Simulation summary

the gas-phase dissociation FeH⁻ → Fe + H⁻
functional: ωB97M-V//ωB97X-D3(BJ)
remark: not checked against measurements
dissociation energy (T = 0 K): 1.99 eV

Cl_O defect in amorphous InGaZnO4 with a low mass density of 5.53 g cm⁻³, mean of the values at the individual sites
functional: DFT-r2SCAN
remark: a learned potential made the glass; not checked against measurements; the sites that gave a value needn't be typical
ΔE for filling V_O with ½Cl2 (q = 0 → +1, E_F = E_CBM, negative if favorable): -2.15 eV
ΔE for filling V_O with ½Cl2 (q = +2 → +1, E_F = E_CBM, negative if favorable): -1.90 eV

ordinary-density a-SiO2 constructed with a bond-switching algorithm, one NH3 molecule, at the minimum-energy site of one simulation cell, centre 2.36 Å from the closest atom of the guest-free glass, closest contact N···Si = 2.00 Å
functional: r²SCAN+rVV10
remark: not checked against measurements; the glass is a bond-switching model
insertion energy (from the gas phase, negative when bound): -0.82 eV
zero-point correction to the dissolution energy: 0.16 eV

Cu at the coincidence interface of Rh(111) with β-Si3N4(0001), substituting for Rh 0.9 Å from the interface plane, one solute atom per 1.56 nm², matched at 25:3 surface cells, rotated by 30°, Si3N4 strained by 2% and 2%
functional: DFT-r2SCAN
remark: not checked against measurements; an idealized interface, with no sites tried inside the Si3N4
impurity segregation energy with respect to the substitutional position in bulk Rh (negative = attractive): -0.33 eV

amorphous mixed oxide of indium, gallium and zinc in the atomic proportions 3:1:2, In atom (neighbours O at 2.07, 2.10, 2.14 and 2.22 Å; nearest metal Zn at 3.23 Å; 2.11 Å from the defect) at an O vacancy (charge +1; the missing O was bonded to 2 In and 1 Ga; nearest metals Ga at 1.7 Å, In at 2.1 Å, In at 2.4 Å, Ga at 3.4 Å and Zn at 3.5 Å)
functional: DFT-r2SCAN
remark: not checked against measurements; a learned potential made the glass; this method's Ga and In couplings were 30 to 70% too small in two measured radicals; the isotropic part lacks core polarization; this form is never the stable one in HSE06
isotropic hyperfine interaction with the indium-115 nucleus: 867 MHz
principal hyperfine parameter A_ii of ¹¹⁵In (smallest in magnitude): 842 MHz
middle eigenvalue of the In-115 hyperfine matrix (ordered by magnitude): 843 MHz
¹¹⁵In hyperfine coupling tensor principal component (largest in magnitude): 916 MHz

amorphous mixed oxide of indium, gallium and zinc in the atomic proportions 10:1:1, O atom (neighbours In at 2.06 Å (which has 5 O), In at 2.11 Å (5 O), In at 2.11 Å (6 O); 2.98 Å from the defect) at an O vacancy holding one H (charge +1; as H on metal; the missing O was bonded to 4 In; nearest metals In at 2.1 Å, In at 2.2 Å, In at 2.3 Å, In at 2.6 Å and In at 3.5 Å)
functional: r²SCAN ΔSCF
remark: not checked against measurements; a learned potential made the glass; without the cell's charged background, about 0.2 eV higher per unit of positive charge
O 1s chemical shift in binding energy, referenced to the average of all O sites in the defect-free film: 0.01 eV

atomic Ru incorporated interstitially in a-C:H ([H] = 36 at.%), +2 charge state, Fermi level at the middle of the gap, averaged over supercells using the most stable site in each
functional: HSE06 on r²SCAN geometries
remark: not checked against measurements; the glass is a bond-switching model
solution energy relative to an isolated Ru atom: 0.08 eV

the gas-phase silylation MoO2F2 + SiH4 → MoO2(SiH3)F + HF
functional: CCSD(T)//ωB97X-D3(BJ)
remark: not checked against measurements; its basis overbinds saddles with such heavy atoms, so the barrier is probably too low
singlet TS enthalpy relative to isolated reactants (T = 298 K): 161.1 kJ/mol

a regular Si-Si bond near the interface of SiO2 on Si0.5Ge0.5(001) strained to Si, 1.4 Å into the Si0.5Ge0.5 from interface 1, at a site bonded to 1 Ge + 1 O + 2 Si
functional: DFT-HSE06
remark: one site in one model; one charge is only metastable; this method missed its lab check
vertical trap level above E_V of Si0.5Ge0.5, charge state -1 → 0: 0.70 eV
structural relaxation energy after vertical charging, q = -1 to q = 0: 0.17 eV
ΔQ between the relaxed geometries of charge states 0 and -1: 3.0 amu^½ Å

AlN(10-10) with all Al on-top sites singly occupied by NH2 and all N on-top sites by H, band of the Al-N stretch of NH bonded to Al and Hf (mixed with the Hf-N stretch of NH bonded to Al and Hf; wag of NH2 bonded to Al and Hf; one mode per cell) at the reacting site after the step N-H* + HfCl4 → N-HfCl3* + HCl, A_cell = 0.9 nm²
functional: rev-vdW-DF2
remark: the product may have lower forms
average interatomic distance in the bonds that stretch: 1.839 angstrom

amorphous In2O3 (a-In2O3), O atom (bonded to 4 In; 3.50 Å from the defect) at interstitial H (charge +1; as a hydroxyl; nearest metals In at 2.6 Å, In at 2.7 Å, In at 2.8 Å, In at 2.9 Å and In at 3.1 Å)
functional: LAK on r²SCAN geometries
remark: such values missed their lab check; a learned potential made the glass
¹⁷O NMR quadrupolar coupling parameter C_Q: -1.86 MHz

the gas-phase dissociation SiPhCl3 → SiPhCl2 + Cl
functional: PBE0-D3(BJ)//ωB97X-D3(BJ)
remark: not checked against measurements
BDE(0 K): 4.62 eV

HfN [Fm-3m], dissolved Zn, rich limits set by the pure elements or spontaneous vacancies, ignoring other compounds
functional: RPBE on r²SCAN geometries
remark: the same calculation in r2SCAN missed its lab check
equilibrium activation energy Q for diffusion via Hf vacancies in the Hf-rich limit, measured from its lowest-energy site: 4.18 eV
activation energy for N-vacancy-mediated diffusion at equilibrium under Hf-rich conditions, referenced to the most stable site: 3.88 eV
activation energy for Hf-vacancy-mediated diffusion at equilibrium under N-rich conditions, referenced to the most stable site: 3.42 eV
equilibrium activation energy Q for diffusion via N vacancies in the N-rich limit, measured from its lowest-energy site: 6.18 eV

β-Si3N4(0001) with 6.0 NH2 and 6.0 NH per nm², band of the antisymmetric N-H stretch of weakly hydrogen-bonded NH2 bonded to Si (2 modes per cell) at the reacting site before the step N-H* + SiMe2(NMe2)2 → N-SiMe(NMe2)2* + CH4, 1.5 nm² cell
functional: rev-vdW-DF2
remark: such values missed their lab check in r2SCAN+rVV10
harmonic vibrational frequency (intensity-weighted average): 3491 cm-1

diamond cubic Si [Fd-3m], (Al_{Si}–Au_{Si}) defect complex, charge +1, spin 1/2, about Cs symmetry, nucleus: Si with 3 Si at 2.34 to 2.36 Å and 1 Au at 2.42 Å, with the most spin
functional: PBEsol on HSE06 geometries
net unpaired spin inside the atomic Voronoi polyhedron: 0.149 electrons

gas-phase dissociative ionization e⁻ + SiH(OMe) → SiH⁺ + OCH3 + 2 e⁻
functional: ωB97M-V//ωB97X-D3(BJ)
remark: not checked against measurements
0 K thermochemical threshold energy: 12.39 eV

insertion channel of the gas-phase SiF2 + ZrCl4 reaction leading to Zr(SiClF2)Cl3
functional: PW6B95-D3(BJ)//ωB97X-D3(BJ)
remark: the same calculation in ωB97M-V missed its lab check on transition metals' reaction enthalpies; the bond is only partly broken in the product
298 K reaction enthalpy: -31.5 kJ/mol

isolated neutral C–Co atom pair, Φ = V/V_C, with V_C the bare-nucleus Coulomb repulsion, lowest electronic state found
functional: scalar-relativistic r²SCAN
remark: not checked against measurements; r2SCAN's free Co atom has a configuration that isn't the lowest in CCSD(T)
screening function at r = 1.2 Å: -5.59e-05
screening function at r = 1.3 Å: -0.00136
screening function at r = 1.4 Å: -0.00212

reaction HfI4(g) + e⁻ → HfI3(g) + I⁻(g)
functional: ωB97M-V//ωB97X-D3(BJ)
remark: not checked against measurements
0 K thermochemical threshold energy: 0.65 eV

B4 OZn, (S_{O}–H_{i}) defect complex, charge +1, Cs symmetry, local vibrational mode: the 3rd highest of 4 found about its light atoms, a bend or wag of H across its bond to O
functional: HSE06 at r²SCAN's lattice
remark: further local modes may be missing
harmonic frequency: 766 cm-1

amorphous In-Ga-Zn oxide (In:Ga:Zn = 2:1:3), O atom (bonded to 1 In, 1 Ga and 1 Zn at 1.86 to 2.22 Å), defect-free, quenched sample 2
functional: LAK on r²SCAN geometries
remark: such values missed their lab check; a learned potential made the glass
¹⁷O NMR quadrupolar coupling parameter C_Q: 4.18 MHz

tetragonal AgHf [P4/nmm], structure optimized with r2SCAN
functional: r²SCAN + SOC + Boltzmann transport with a constant mean free path
remark: the same calculation in r2SCAN missed its lab check
Hall carrier density at 295 K from the absolute value of the average Hall coefficient: 5.14 ×10²² cm⁻³
carrier Hall mobility normalised to a mean free path of 1 nm at 295 K: 0.868 cm²/Vs

H_i near the a-Al2O3/a-In3GaZn2O8 interface, 5.8 Å from interface 1 in a-Al2O3, bonded to 1 O for q = +1 and to 2 Al for q = -1
functional: HISS
remark: one site in one model; one charge is only metastable; its depth differs with its charge; the same calculation in HSE06 missed its lab check
+1/0 CTL referenced to the VBM of amorphous In3GaZn2O8: 5.76 eV
+1/-1 CTL referenced to the VBM of amorphous In3GaZn2O8: 4.08 eV

NiSi [Pnma], free-standing 0.67 nm thick (010) film, 4 atomic layers, 300 K, current along [001]
functional: DFT-r2SCAN
remark: not checked against measurements
width-normalised Sharvin conductance G_Sh/W: 4.21 G₀/nm
ballistic conductance per unit area: 0.489 ×10¹⁵ S/m²
ballistic conductance per area normalized to the bulk value: 0.973
σ/σ_bulk (same constant τ): 0.643

amorphous Al2O3 with 7.2 OH per nm², reaction MoCl5 → MoCl4* + Cl* at a full inhibitor layer of ethanethiol (bound by EtSH + OH* → C2H5S* + H2O; 4.5 per nm²), 1.11 nm² cell, gas at 10 Pa
functional: transition-state theory on r²SCAN+rVV10
remark: not checked against measurements; a surface atom is drawn up, over an unknown barrier; from a constrained structure, not a true saddle; one patch of a glass that a learned potential made; the product can fall back, so it assumes a further step that takes 1 s; the slab has a lower form; with estimated vibrations
log10 of the site-normalised net rate (s⁻¹) at 250 °C, parallel reactions not considered: -13.6
log10 of the site-normalised net rate (s⁻¹) at 400 °C, parallel reactions not considered: -11.9
log10 of the site-normalised net rate (s⁻¹) at 550 °C, parallel reactions not considered: -12.2

4H-SiC (P63mc) with Sb on 1.56% of the C sites (7.6×10²⁰ cm⁻³), periodic array of neutral dopants, site beside 4 Si (hexagonal), at the undoped r2SCAN lattice, site symmetry 3m, no spin-orbit coupling
functional: DFT-r2SCAN
remark: the same calculation in HSE06 missed its lab check; another form is close in energy, and other methods may prefer it
electron optical effective mass: 0.427 m_e
unscreened free-carrier plasma energy: 1.56 eV

gaseous Ir(MeCp)(CO), name: carbonyl(methylcyclopentadienyl)iridium
functional: B2GP-PLYP-D3(BJ)//ωB97X-D3(BJ)
remark: not checked against measurements
anion vertical detachment energy: 1.94 eV

Pt(111) (clean surface), reaction Ru(tmm)(CO)3 → Ru(tmm)(CO)2* + CO* (Ru(tmm)(CO)3 = tricarbonyl(trimethylenemethane)ruthenium), slab cell with a surface area of 1.07 nm²
functional: optB88-vdW//r²SCAN+rVV10
remark: not checked against measurements; its electronic state is in doubt
reaction energy from the separated reactants to the adsorbed products, with the surface annealed: -3.24 eV

SiCl3CH3 adsorbed on Si-terminated PtSi(011) (axes b < a < c)
functional: detailed balance with unit sticking on optB88-vdW//rev-vdW-DF2
remark: the same calculation in rev-vdW-DF2 missed its lab check on binding energies
log₁₀ of the desorption rate coefficient in s⁻¹ at 200 °C: 11.1
log₁₀ of the desorption rate coefficient in s⁻¹ at 300 °C: 11.8
log₁₀ of the desorption rate coefficient in s⁻¹ at 400 °C: 12.4

WSi2 [I4/mmm], free-standing 0.8 nm diameter [100] nanowire, 12 atoms per repeat, as W4Si8
functional: PBEsol on rescaled r²SCAN geometries
remark: this method missed its lab check on elements' work functions
electron work function: 4.62 eV

a-Ga-Zn-O (Ga:Zn = 1:5) containing an O_i defect, site where the 0 charge state forms a peroxide anion, each O coordinated to two Zn, at 1.94 and 2.00 Å for one O and 1.96 and 1.97 Å for the other
functional: HISS
remark: a learned potential made the glass; not checked against measurements, and a related check on crystals missed; a single hole may be bound too weakly; one site in one model
defect correlation energy U_eff: -0.84 eV

the product complex of the gas-phase ligand exchange SiF4 + Al(CH3)2Cl → SiClF3 + Al(CH3)2F, singlet
functional: PW6B95-D3(BJ)//ωB97X-D3(BJ)
remark: not checked against measurements
H(298 K) − ΣH(free reactants, 298 K): 2.4 kJ/mol